HfRu2IrB (P4/mmm) by r2SCAN -> nearest neighbours (Ir–B) 2.04 Å, nearest neighbours (Ru–B) 2.06 Å, nearest neighbours (Hf–Ru) 2.89 Å
Al7Zn5La (Imm2) by r2SCAN -> states at the Fermi level 0.36 per eV per atom
RhPoCl (C2/m) by r2SCAN+rVV10 -> electron mass within layers 0.42 m_e, electron density of states mass 1.3 m_e, effective density of conduction states at 300 K 3.7e+19 per cm³, distance to the next conduction band 0.33 eV, hole mass 1.2 m_e, hole mass within layers 1.4 m_e
Rh3Nb2Mg (P4/mmm) by r2SCAN -> resistivity times mean free path along worst axis 11.2 ×10⁻¹⁶ Ω m²
RhTaCa (P4/nmm) by r2SCAN -> formation energy -0.33 eV/atom
BaFr6Cl8 (Fm-3m) by r2SCAN+rVV10 -> mean Bader basin volume (Fr) 44.7 Å³, mean Bader basin volume (Ba) 27.5 Å³, mean Bader basin volume (Cl) 39.0 Å³
CoFe3 (P2/m) by r2SCAN -> mean Bader charge (Fe) 0.07 e, mean Bader charge (Co) -0.20 e
La6BiP2S3 (C2/m) by r2SCAN+rVV10 -> interband ε2 (3 eV) 6.0, interband ε2 (5 eV) 6.9
IrFrCl6 (R-3m) by r2SCAN+rVV10 -> formation energy -1.05 eV/atom
InAu3 (P6_3/mmc) by r2SCAN -> permittivity at 633 nm (ε1) -7.4, permittivity at 633 nm (ε2) 11
C10H16Ag2I4N4 (P-1) by r2SCAN+rVV10 -> elastic constant (C44) 5.8 GPa, elastic constant (C55) 3.1 GPa, elastic constant (C66) 5.6 GPa, elastic constant (C14) 0.3 GPa, elastic constant (C15) 1.3 GPa, elastic constant (C16) 1.3 GPa
Re2O13S2 (Pbcm) by HSE06 -> theoretical least direct gap 3.69 eV, theoretical band gap with spin-orbit coupling 3.58 eV, theoretical least direct gap with spin-orbit coupling 3.58 eV
Au2EuSrP2 (P-3m1) by r2SCAN -> states at Fermi level with spin-orbit coupling 0.24 per eV per atom
Ta4W3Pd (Pmmm) by r2SCAN -> elastic constant (C11) 381 GPa, elastic constant (C12) 184 GPa, elastic constant (C13) 190 GPa, elastic constant (C22) 365 GPa, elastic constant (C23) 181 GPa, elastic constant (C33) 372 GPa
Sn3InMg4 (Pmmm) by r2SCAN -> permittivity at 633 nm (ε1) -11, permittivity at 633 nm (ε2) 20
Ca2Pd4Ga3Ge (P-4m2) by r2SCAN -> electrons per atom (filled shells, Pd 4d) 9.3, band centre from the Fermi level (filled shells, Pd 4d) -3.59 eV, electrons per atom (filled shells, Ga 4s) 1.3, band centre from the Fermi level (filled shells, Ga 4s) -6.59 eV, electrons per atom (filled shells, Ga 4p) 2.3, band centre from the Fermi level (filled shells, Ga 4p) -2.93 eV
CoMnLaC2 (I-4m2) by r2SCAN -> colour CIELAB (L*) 75, colour CIELAB (a*) 1, colour CIELAB (b*) 3, colour CIELAB (C*) 4
SrC8 (P6/mmm) by r2SCAN -> states at the Fermi level per eV per atom of its element (Sr 4d) 0.39, states at the Fermi level per eV per atom of its element (C 2p) 0.16
Gd2SiCl2 (P-3m1) by HSE06 -> theoretical band gap 0.31 eV
MnP2O7 (P6_3/m) by r2SCAN+U -> other spins edge below the valence band top 0.10 eV, other spins edge above the conduction band bottom 0.82 eV
C16H15FN2Pd (C2/c) by HSE06 -> theoretical band gap 3.81 eV
GaScCa (P4/nmm) by r2SCAN -> resistivity times mean free path along worst axis 450 ×10⁻¹⁶ Ω m²
Ti3Si (I4/mmm) by r2SCAN -> interband ε2 (3 eV) 14, interband ε2 (5 eV) 8.5
La3Ru3Ga (Cmcm) by r2SCAN -> resistivity times mean free path along worst axis 33.7 ×10⁻¹⁶ Ω m²